{"formula": "hexagonal AgCuGa", "sg": "P-6m2, no. 187", "xc": "HSE06", "remark": "without LO-TO splitting", "maximum zone-center phonon frequency (no LO-TO splitting) [cm^-1]": 198}
{"formula": "Ta5Fe", "sg": "P4/mmm", "xc": "MS2", "DOS within ~0.2 eV of EF [states/eV per atom]": 0.885, "spin polarisation near the Fermi level [%]": 5.49, "maximum spin magnetic moment on a single atom [μB]": 1.252}
{"formula": "Hf3TiCN3", "sg": "Pmm2", "xc": "HISS", "remark": "doubtful: the k-mesh, or the interpolation on it, may be too coarse", "DOS within ~0.2 eV of EF [states/eV per atom]": 0.256}
{"formula": "cubic Mg2PtAg", "sg": "Fm-3m, no. 225", "xc": "HSE06", "remark": "doubtful: it includes the strain energy of another functional's geometry", "formation energy per atom [eV/atom]": -0.62}
{"formula": "tetragonal TiPtCu2", "sg": "P4/mmm, no. 123", "xc": "LDA", "calculated bandgap energy [eV]": 0.00}
{"formula": "rhombohedral VMo2N3", "sg": "R32, no. 155", "xc": "OFR2", "cell volume per atom [Å³ per atom]": 9.5}
{"formula": "orthorhombic CoPtB2", "sg": "Amm2, no. 38", "case": "lattice fixed to that of CoNiB2", "xc": "PBEsol", "DOS within ~0.2 eV of EF [states/eV per atom]": 0.344, "mean carrier speed at the Fermi energy [10⁵ m/s]": 5.021}
{"formula": "monoclinic SrPb5Te6", "sg": "C2/m, no. 12", "xc": "MACE-MPA-0 (machine-learned potential)", "lowest ω_opt(Γ) (< 0 if imaginary) [cm^-1]": 31.33}
{"formula": "rock-salt MgSe", "sg": "Fm-3m", "experimental value": "a = 5.46 Å (rock salt, 300 K, X-ray diffraction), density = 4.21 g/cm³ (rock salt)", "xc": "PBEsol", "a [Å]": 5.447, "D_calc [g cm⁻³]": 4.244, "average nearest-neighbor distance [Å]": 2.724, "mean bond length at the Se site for 6-fold coordination [Å]": 2.724}
{"formula": "orthorhombic BaSr3SbBr5", "sg": "Imm2, no. 44", "case": "(010) plane strained biaxially by -1.6%", "xc": "PBEsol", "total energy per atom referenced to zero strain [meV/atom]": 3.112, "mean in-plane normal stress in the tension-positive convention [GPa]": -0.878}
{"formula": "tetragonal KLiZnSe2", "sg": "I-4m2, no. 119", "xc": "PBEsol", "cell volume per atom [Å³ per atom]": 22.4}
{"formula": "monoclinic GaAl2B2N5", "sg": "Cm, no. 8", "xc": "r2SCAN", "average high-frequency dielectric constant": 4.764, "n∞ (orientational average)": 2.183}